Computed values

compound & symmetry & system & method & remark & result \\
\hline
BAl3Sb4 & R3m & at 1 GPa & r2SCAN meta-GGA & without LO-TO splitting & maximum zone-center phonon frequency (no LO-TO splitting) 550 cm-1 \\
WPd3 & P63/mmc & - & PET-OMat-S (machine-learned potential) & without LO-TO splitting & maximum zone-center phonon frequency (no LO-TO splitting) 223 cm-1 \\
HfS2 (hafnium disulfide) & R-3m, No. 166 & at 1 GPa & evGW0@PBEsol & - & theoretical lowest direct bandgap 3.171 eV \\
K3RbN4F2 & Cm, No. 8 & at 15 GPa & PET-MAD-S 1.6 (machine-learned potential) & doubtful: it relaxed to a cell whose proportions differ from the given one's by over 8%; without LO-TO splitting & maximum zone-center phonon frequency (no LO-TO splitting) 1970 cm-1 \\